First-principles data

Formula, Space group, Functional, Bulk modulus [GPa]
LiTiO2, No. 70, r2SCAN+U, 137